Calculated properties

Formula & Symmetry & System & Theory & Result \\
\hline
NaMn(CN)$_{3}$ & R$\bar{3}$ & (01$\bar{1}$2) surface plane, N-terminated, with NaC beneath & r2SCAN & N surface-atom displacement along the outward normal, referenced to the slab center 0.12 Å \\
Ca$_{5}$Pd$_{2}$ & C2/c & (100) surface plane, Ca-terminated, with Pd beneath & r2SCAN & Ca surface-atom displacement along the outward normal, referenced to the slab center -0.12 Å \\
Sr$_{2}$CuMnO$_{3}$S & P4/nmm & (001) surface plane, O-terminated, with Sr beneath & r2SCAN & O surface-atom displacement along the outward normal, referenced to the slab center -0.03 Å \\
Mo$_{5}$B$_{2}$P & I4/mcm & (001) surface plane, terminated by a half layer of P, with 2 Mo beneath & r2SCAN & P surface-atom displacement along the outward normal, referenced to the slab center -0.10 Å \\
Sr3GaP3 & Cmce & (100) surface, ending in 2 Sr over 2 P & r2SCAN+rVV10 & Sr surface-atom displacement along the outward normal, referenced to the slab center -0.07 Å \\
Ag2SiS3 & Cc & (010) surface, ending in S over SiS & r2SCAN & S surface-atom displacement along the outward normal, referenced to the slab center 0.12 Å \\
Sc2Se3 & Fddd & (010) surface, ending in Sc2Se3 over Sc2Se3 & r2SCAN & Sc surface-atom displacement along the outward normal, referenced to the slab center -0.16 Å \\
UTcC2 & Pnma & (111) surface, ending in C (out of UC) over U, Tc, C, Tc, U (out of UC) and 4 C & r2SCAN & C surface-atom displacement along the outward normal, referenced to the slab center -0.26 Å \\